compound; symmetry; functional; remark; mixing enthalpy with respect to Imma PbCdSn2Te4 and Imma PbCdSn2S4 [meV/atom]
Pb2Cd2Sn4TeS7; Cm; HSE06; doubtful: it includes the strain energy of another functional's geometry; 3.295